formula	space group	system	functional	result	observed
rock salt silver(I) fluoride	-	-	DFT-PBEsol	lattice parameter along the a axis 4.888 angstrom; density ρ 7.216 g/cc; average nearest-neighbor distance 2.444 angstrom	a = 4.94 Å (rock-salt), density 7.076 g/cm³ (rock salt (B1))
cubic Pb3La	Pm-3m	in the unit cell of LaSn3	DFT-PBE	intraband plasma frequency ωp (isotropic average) 6.725 eV; orientation-averaged ρλ product 10.28 10⁻¹⁶ Ω m²	-